Simulation summary

According to DFT-PBEsol, an anatase cell of 16 TiO2 units with 1 Ga and 1 Sb occupying Ti positions (lowest arrangement found, stress-free, space group Pm, the ideal anatase cell's axes a ≤ b, single domain at 0 K and fixed strain) (remark: the same calculation in r2SCAN+rVV10 missed its lab check) has a mean static relative permittivity of 45.6, an a-axis static dielectric constant of 55.7, a static permittivity ε_b of 55.7 and a static relative permittivity along the c axis of 25.5.
According to PBEsol on HSE06 geometries, a zirconium-for-aluminum substitution (Zr_{Al}) in w-AlN (charge -1, spin 1, about C3v symmetry, nucleus: N with 3 Al at 1.83 to 1.86 Å and 1 Zr at 2.14 Å, 2.14 Å from the atom with the most spin, mean of 3 alike) has a ¹⁴N Fermi contact hyperfine constant of -0.60 MHz, an axial part b of the ¹⁴N hyperfine interaction (A∥ = a_iso + 2b) of 1.02 MHz, a ¹⁴N nuclear quadrupole coupling constant of -0.69 MHz and a site spin magnetisation (Voronoi-cell integration) of 0.076 electrons.
At the r²SCAN+rVV10 + harmonic transition-state theory on rescaled r²SCAN geometries and vibrations level, interstitial fluorine (F_{i}) diffusion in Ni1 Si2 [Fm-3m, No. 225] (under 1 bar of F2, as if the solution stayed dilute and no compound formed) (remark: not checked against measurements; beyond the dilute limit, so only a formal value) shows a log10 P (permeability in atoms/m/s, T = 100 °C) of 10.3 and a log10 P (permeability in atoms/m/s, T = 400 °C) of 14.0.
At the rev-vdW-DF2 level, the transition state for O diffusion into Cu(111) (the most weakly bound atom of an adsorbed layer of 9.9 O atoms/nm² (5 per cell), with the others left on the surface, between its most stable site up to 2.15 Å deep and that 2.15 to 4.3 Å deep) (remark: the layer reconstructs the surface, and other reconstructions may be lower; a whole plane shifted sideways, so it may depend on the slab's size; the saddle leads to a state with a displaced host atom) shows a Bader effective charge of O of -1.01 e.